Computed values

At the r²SCAN+rVV10 level, an unsupported 8-cation-layer (011) slab cleaved from ferroelectric o-ZrO$_{2}$ (Pca21) (polar axis c, with 3 H2O taken up on each face and 1 × (H⁺ taken off on the positive face and H⁺ added on the negative face) per 38 Å² cell) (remark: not checked against measurements; some molecules are loosely bound and turn easily; sensitive to the arrangement of H) shows an electron potential energy in vacuum outside the positive polar surface minus that outside the negative one of -0.72 eV.
According to HSE06 on r²SCAN+rVV10 geometries, an isolated AlN(0001) slab of 2 cation planes built from the P6_3mc wurtzite phase (2×2 cell, with 3 × (OH⁻ added on the positive face and H⁺ added on the negative face) per 33 Å² cell) (remark: not checked against measurements; it may have no barrier to the lower form; sensitive to the arrangement of H; only metastable) has an electron potential energy in vacuum outside the positive polar surface minus that outside the negative one of 2.22 eV.